| formula | case | theory | remark | lg of the substrate-to-substrate uptake rate ratio, Ru(0001) divided by SiOCH, T = 250 °C | lg of the substrate-to-substrate uptake rate ratio, Ru(0001) divided by SiOCH, T = 350 °C |
|---|---|---|---|---|---|
| bare Ru(0001) vs. methylated amorphous SiO₂ standing in for SiOCH, σ(Si-CH₃) = 2.8 nm⁻², σ(OH) = 1.4 nm⁻² | initial uptake of bis(ethylcyclopentadienyl)ruthenium after the inhibitor chlorotrimethylsilane (100 Pa; a full layer wherever it stays), precursor at 10 Pa | transition-state theory on rev-vdW-DF2//r²SCAN+rVV10 (no better than guessing on published processes) | this method missed its lab check on sticking probabilities; first steps on ideal surfaces, not a film's selectivity; one patch of a glass that a learned potential made; the slab may have a lower form; this approach missed its lab check on selectivity; uptake on Ru(0001) may be too high; uptake on SiOCH may be too high | 17.8 | 15.0 |